First-principles data

| crystal | space group | theory | remark | energy relative to the composition-weighted average of NaGaTe2 and KGaTe2 in their R-3m forms [meV/atom] |
|---|---|---|---|---|
| KNa2Ga3Te6 | C2/m | DFT (LDA) | doubtful: it includes the strain energy of another functional's geometry | 6.235 |